DFT results

According to DFT-PBE, LaTaO4 (P-4m2) (remark: doubtful: it includes the strain energy of another functional's geometry) has a formation energy of -2.9 eV/atom.

In the lab, MgSO4 (Cmcm) shows a formation enthalpy of -1284.9 kJ/mol (298 K). According to SevenNet-0 (machine-learned potential), alpha-magnesium sulphate has a formation energy of -2.0 eV/atom.

At the MS2 level, RuC2 (Pmmn) (remark: doubtful: it includes the strain energy of another functional's geometry) shows a formation energy of 0.6 eV/atom.

According to PBE+D3, ZnSiN2 (zinc silicon nitride) (R3m) (remark: doubtful: it includes the strain energy of another functional's geometry) has a formation energy of -0.6 eV/atom.

At the PBE+D2 level, Sc2Ge2Se5 (P-3m1) shows a formation energy of -1.0 eV/atom.

At the DFT-PBEsol level, Hf2TiO6 (C222) (remark: doubtful) shows a formation energy of -3.2 eV/atom.

According to DFT-PBE, Sc3Ni4Ge2Si2 (Immm) has a formation energy of -0.8 eV/atom.

At the PBEsol+D3(BJ) level, ordered Mg0.375Zn0.625O (P3m1) (P3m1 configuration, 25% heteroatomic pairs) (remark: doubtful: it includes the strain energy of another functional's geometry) shows a formation energy of -1.9 eV/atom.

At the PBE+D3(BJ) level, VMo2SnS8 (P-6m2) shows a formation energy of -0.7 eV/atom.

At the DFT-PBEsol level, FeLiK2H6 (P4/mmm) shows a formation energy of -0.1 eV/atom.

According to DFT-PBEsol, K2CoPtF6 (P4/mmm) has a formation energy of -1.8 eV/atom.

At the DFT-PBE level, PdSe (P63/mmc) shows a formation energy of -0.3 eV/atom.

According to PBE+SOC, RbNaH2 (P4/mmm) has a formation energy of -0.2 eV/atom.

At the DFT-PBE level, TiPbO2S (Amm2) shows a formation energy of -1.8 eV/atom.

According to DFT-r2SCAN, VHfN2 (P4/mmm) (remark: doubtful) has a formation energy of -1.6 eV/atom.

As measured, La2O3 (A-type hexagonal, P-3m1) has a formation enthalpy of -1793.7 kJ/mol. At the SevenNet-l3i5 (machine-learned potential) level, C-type lanthana shows a formation energy of -3.5 eV/atom.

According to AM05, HfNiO3 (R-3) (remark: doubtful: it includes the strain energy of another functional's geometry) has a formation energy of -2.1 eV/atom.

According to rev-vdW-DF2, ZnSnO2 (P4/nmm) has a formation energy of -1.3 eV/atom.

At the SevenNet-0 (machine-learned potential) level, ordered Sb2Te0.5Se0.5 (P-3m1) shows a formation energy of -0.1 eV/atom.

According to DFT (LDA), Mg6AgSb (Amm2) (remark: doubtful: it includes the strain energy of another functional's geometry) has a formation energy of -0.1 eV/atom.

At the DFT-r2SCAN level, Nb2W3C2N3 (P-6m2) shows a formation energy of -0.6 eV/atom.

According to PBE+U, RbSbV2O7 (P2/c) has a formation energy of -2.2 eV/atom.

When ZrTiO4 (Pbcn) is measured, the formation enthalpy is -2024.1 kJ/mol, or -3.4964 eV/atom (298 K). At the DFT-r2SCAN level, ordered Ti0.5Zr0.5O2 (P21/m) (remark: doubtful: it includes the strain energy of another functional's geometry) shows a formation energy of -3.5 eV/atom.

According to DFT (LDA), TiNbCo4Al2 (Pmm2) (remark: doubtful: it includes the strain energy of another functional's geometry) has a formation energy of -0.3 eV/atom.